Simulation summary

| formula | system | functional | remark | energy relative to 0.875 perovskite CaTiO3 + 0.125 perovskite BaZrO3 [meV per formula unit] |
|---|---|---|---|---|
| perovskite CaTiO3 with 1 Ba for Ca and 1 Zr for Ti in 8 formula units | one quasi-random cell, stress-free | LDA | not checked against measurements; the perovskite cell's tilts and polarity may come from its cation order | 145.2 |